DFT results

According to HISS, the Zn vacancy in ZnSe (spin magnetic moments of 0 and 1 μB in charge states 0 and -1, respectively, metastable in charge state -1) (remark: one vibration describes it poorly; such values missed their lab check) has an effective phonon energy ħΩ in charge state 0, along the 0/-1 configuration coordinate of 28 meV, a Huang–Rhys factor for lattice relaxation after the charge-state change 0 → -1, evaluated in charge state -1 of 100 and an effective phonon energy ħΩ in charge state -1, along the 0/-1 configuration coordinate of 21 meV. According to DD-r2SCAN, an O-on-F substitution in CaF2 (#225) (overall spin moment 1 μB when the defect charge is 0, 0 μB when it is -1) (remark: such values missed their lab check) has an effective phonon energy ħΩ in charge state 0, along the 0/-1 configuration coordinate of 36 meV, a Franck–Condon shift d_FC in charge state -1, from the geometry of charge state 0 of 2.08 eV, a Huang–Rhys factor for lattice relaxation after the charge-state change 0 → -1, evaluated in charge state -1 of 48, an effective phonon energy ħΩ in charge state -1, along the 0/-1 configuration coordinate of 39 meV and a PL band width W(0 K) for electron capture by the 0 state of 0.70 eV. At the HSE06 hybrid DFT level, a Lu–In defect pair (Lu_Hf–In_Hf) in monoclinic HfO2 (spin magnetic moments of 1 and 0 μB in charge states -1 and -2, respectively, metastable in charge state -2) (remark: one charge is never the lowest (negative U); the pair isn't bound at some charges; such values missed their lab check) shows an effective phonon energy ħΩ in charge state -1, along the -1/-2 configuration coordinate of 26 meV, a Franck–Condon shift d_FC in charge state -2, from the geometry of charge state -1 of 1.26 eV, a Huang–Rhys factor for lattice relaxation after the charge-state change -1 → -2, evaluated in charge state -2 of 38, an effective phonon energy ħΩ in charge state -2, along the -1/-2 configuration coordinate of 28 meV and a PL band width W(0 K) for electron capture by the -1 state of 0.53 eV. According to r2SCAN meta-GGA, the Fe interstitial in GaAs (spin magnetic moments of 4 and 3 μB in charge states +2 and +1, respectively, metastable in charge state +2) (remark: one charge would lose its carrier to a band; such values missed their lab check) has an effective phonon energy ħΩ in charge state +2, along the +2/+1 configuration coordinate of 10 meV, a Franck–Condon shift d_FC in charge state +1, from the geometry of charge state +2 of 0.13 eV, a Huang–Rhys factor for lattice relaxation after the charge-state change +2 → +1, evaluated in charge state +1 of 11 and an effective phonon energy ħΩ in charge state +1, along the +2/+1 configuration coordinate of 11 meV. At the DD-r2SCAN level, a Li–B defect pair (Li_Ga–B_Ga) in GaN (spin magnetic moments of 1 and 0 μB in charge states +1 and 0, respectively, metastable in charge state +1) (remark: the same atoms are lower as another defect; such values missed their lab check) shows an effective phonon energy ħΩ in charge state +1, along the +1/0 configuration coordinate of 36 meV, a Franck–Condon shift d_FC in charge state 0, from the geometry of charge state +1 of 0.82 eV, a Huang–Rhys factor for lattice relaxation after the charge-state change +1 → 0, evaluated in charge state 0 of 17, an effective phonon energy ħΩ in charge state 0, along the +1/0 configuration coordinate of 44 meV and a PL band width W(0 K) for electron capture by the +1 state of 0.48 eV. At the r2SCAN meta-GGA level, a C-on-O substitution in MgO (spin magnetic moments of 1 and 2 μB in charge states +3 and +2, respectively, metastable in charge state +3) (remark: it has rearranged away from the named sites; one charge is never the lowest (negative U); one vibration describes it poorly; such values missed their lab check) shows an effective phonon energy ħΩ in charge state +3, along the +3/+2 configuration coordinate of 23 meV, a Huang–Rhys factor for lattice relaxation after the charge-state change +3 → +2, evaluated in charge state +2 of 69, an effective phonon energy ħΩ in charge state +2, along the +3/+2 configuration coordinate of 30 meV and a PL band width W(0 K) for electron capture by the +3 state of 0.59 eV. At the r2SCAN meta-GGA level, a N-on-O substitution in θ-Al2O3 (O site with 3 Al ligands, mean bond length 1.79 Å, net spin moment 0 μB when the charge is +1 and 1 μB when it is 0) (remark: such values missed their lab check) shows an effective phonon energy ħΩ in charge state +1, along the +1/0 configuration coordinate of 70 meV, a Franck–Condon shift d_FC in charge state 0, from the geometry of charge state +1 of 4.14 eV, a Huang–Rhys factor for lattice relaxation after the charge-state change +1 → 0, evaluated in charge state 0 of 90 and an effective phonon energy ħΩ in charge state 0, along the +1/0 configuration coordinate of 44 meV. According to DD-r2SCAN, a Cu-on-Zr substitution in monoclinic ZrO2 (#14) (overall spin moment 2 μB when the defect charge is +1, 1 μB when it is 0) (remark: the same atoms are lower as another defect; such values missed their lab check) has an effective phonon energy ħΩ in charge state +1, along the +1/0 configuration coordinate of 29 meV, a Franck–Condon shift d_FC in charge state 0, from the geometry of charge state +1 of 1.09 eV, a Huang–Rhys factor for lattice relaxation after the charge-state change +1 → 0, evaluated in charge state 0 of 27, an effective phonon energy ħΩ in charge state 0, along the +1/0 configuration coordinate of 34 meV and a PL band width W(0 K) for electron capture by the +1 state of 0.50 eV. According to r2SCAN meta-GGA, the Ge vacancy in α-quartz GeO2 (#152) (overall spin moment 1 μB when the defect charge is -3, 0 μB when it is -4) (remark: one charge is never the lowest (negative U); an unsure charge correction; one vibration describes it poorly; such values missed their lab check) has an effective phonon energy ħΩ in charge state -3, along the -3/-4 configuration coordinate of 15 meV, a Huang–Rhys factor for lattice relaxation after the charge-state change -3 → -4, evaluated in charge state -4 of 46 and an effective phonon energy ħΩ in charge state -4, along the -3/-4 configuration coordinate of 26 meV. At the HISS level, interstitial O in hexagonal La2O3 (spin magnetic moments of 0 and 1 μB in charge states +2 and +1, respectively, metastable in charge state +1) (remark: one charge is never the lowest (negative U); one vibration describes it poorly; such values missed their lab check) shows an effective phonon energy ħΩ in charge state +2, along the +2/+1 configuration coordinate of 71 meV and an effective phonon energy ħΩ in charge state +1, along the +2/+1 configuration coordinate of 22 meV. According to r2SCAN meta-GGA, a H–S defect pair (H_i–S_O) in beta-Ga2O3 (O site with 3 Ga ligands, mean bond length 1.91 Å, net spin moment 0 μB when the charge is +3 and 1 μB when it is +2) (remark: one charge is never the lowest (negative U); the pair isn't bound at some charges; one vibration describes it poorly; such values missed their lab check) has an effective phonon energy ħΩ in charge state +3, along the +3/+2 configuration coordinate of 60 meV and an effective phonon energy ħΩ in charge state +2, along the +3/+2 configuration coordinate of 35 meV. At the HISS level, Al on Ga's site next to interstitial F in InGaZnO4 (P2/m) (with its cations ordered, net spin 2 μB at charge +1 and 1 μB at charge 0) (remark: the same atoms are lower as another defect; such values missed their lab check) shows an effective phonon energy ħΩ in charge state +1, along the +1/0 configuration coordinate of 28 meV, a Franck–Condon shift d_FC in charge state 0, from the geometry of charge state +1 of 1.45 eV, a Huang–Rhys factor for lattice relaxation after the charge-state change +1 → 0, evaluated in charge state 0 of 43, an effective phonon energy ħΩ in charge state 0, along the +1/0 configuration coordinate of 31 meV and a PL band width W(0 K) for electron capture by the +1 state of 0.54 eV.